Formula; Symmetry; Method; Remark; Energy of mixing from In4Se3S and In4Te3S in the Pm structure [meV/atom]
In4Te2SeS; Pm, no. 6; HSE06+D3(BJ); doubtful: it includes the strain energy of another functional's geometry; -0.867